DFT results

Q: What does r2SCAN give for an In atom (bonded to 5 O; to 4 O without the defect; 2.82 Å from the defect) at two interstitial H from a split H2 (charge 0; as one H on metal and a hydroxyl; the metals nearest to either H are Zn at 1.6 Å, Zn at 1.7 Å, Zn at 2.5 Å, Zn at 2.5 Å and In at 2.7 Å) in amorphous indium zinc oxide with an atomic In:Zn ratio of 1:3 (remark: not checked against measurements; a learned potential made the glass; includes a lasting rearrangement of the glass; with the core hole its sign may differ)?
A: The initial-state ΔBE(In 1s) vs. the In mean in the defect-free film is 0.23 eV and the initial-state chemical shift of the In 1s XPS binding energy from the same atom's defect-free value is -0.06 eV.

Q: What does r2SCAN give for an In atom (with a share of the trapped electrons; neighbours O at 2.09, 2.14, 2.14 and 2.28 Å; nearest metal In at 3.08 Å; 1.81 Å from the defect) at an O vacancy with one H 3.8 Å away (charge -1; as H on metal; the missing O was bonded to 3 In; the metals nearest to the vacant site are In at 1.8 Å, In at 1.9 Å, In at 2.2 Å, In at 3.5 Å and In at 3.5 Å) in glassy In₂O₃ (remark: not checked against measurements; a learned potential made the glass; it may ionize in a larger cell; metals trap two of the electrons, and in HSE06 such forms are almost never as stable as charge +1; without the cell's charged background, about 0.2 eV higher per unit of positive charge; with the core hole its sign may differ)?
A: The initial-state ΔBE(In 1s) vs. the In mean in the defect-free film is 0.43 eV and the initial-state chemical shift of the In 1s XPS binding energy from the same atom's defect-free value is 0.77 eV.

Task: estimate the r2SCAN result for an In atom (with a share of the trapped electrons; neighbours O at 2.18, 2.20, 2.35 and 2.49 Å; nearest metal In at 2.78 Å; 4.08 Å from the defect) at interstitial H (charge -1; as a hydroxyl; nearest metals Ga at 2.3 Å, Ga at 2.5 Å, Ga at 2.5 Å, Ga at 2.6 Å and In at 3.0 Å) in amorphous In-Ga oxide (In:Ga = 1:2) (remark: not checked against measurements; a learned potential made the glass; metals trap two of the electrons, and in HSE06 such forms are almost never as stable as charge +1; includes a lasting rearrangement of the glass; without the cell's charged background, about 0.2 eV higher per unit of positive charge; with the core hole its sign may differ).
Answer: initial-state ΔBE(In 1s) vs. the In mean in the defect-free film 0.10 eV and initial-state chemical shift of the In 1s XPS binding energy from the same atom's defect-free value 0.04 eV

Task: estimate the r2SCAN result for an In atom (bonded to 5 O; to 4 O without the defect; 3.77 Å from the defect) at an O vacancy holding one H (charge -1; as H on metal; the missing O was bonded to 3 In and 1 Zn; nearest metals In at 1.8 Å, In at 2.3 Å, Zn at 2.7 Å, In at 3.7 Å and In at 3.8 Å) in amorphous In-Zn oxide (In:Zn = 2:1) (remark: not checked against measurements; a learned potential made the glass; it may ionize in a larger cell; metals trap two of the electrons, and in HSE06 such forms are almost never as stable as charge +1; without the cell's charged background, about 0.2 eV higher per unit of positive charge; with the core hole its sign may differ).
Answer: initial-state ΔBE(In 1s) vs. the In mean in the defect-free film 0.22 eV and initial-state chemical shift of the In 1s XPS binding energy from the same atom's defect-free value -0.04 eV